(10-1) AgPO3 surface (P2_1/c), outermost layer O, subsurface Ag, PO2, O and P by r²SCAN -> specific surface energy 0.3 J/m2
(001) Rb3NaTiO4 surface (P2_1/c), outermost layer Rb, subsurface O, Rb and RbNa by r²SCAN -> specific surface energy 0.3 J/m2
Bi3S4 (C2/m), (001) surface, ending in half a plane of S over half a plane of Bi, half a plane of S and Bi by r²SCAN+rVV10 -> specific surface energy 0.4 J/m2
(10-12) ScCrC2 surface (P6_3/mmc), outermost layer C, subsurface Cr by r²SCAN -> specific surface energy 2.1 J/m2
Bi2Si2O7 (C2/m), (001) surface, ending in half a plane of Bi over 3 O by r²SCAN -> specific surface energy 0.5 J/m2
(101) tetragonal YC2 surface (I4/mmm), outermost layer a half-occupied layer of Y, subsurface C by r²SCAN -> specific surface energy 1.9 J/m2
Co8Ge (I4/mmm), (100) surface, ending in half a plane of Co2Ge over Co by r²SCAN -> specific surface energy 2.2 J/m2
(101) LaCu2Si2 surface (I4/mmm), outermost layer a half-occupied layer of La, subsurface Cu by r²SCAN -> specific surface energy 1.5 J/m2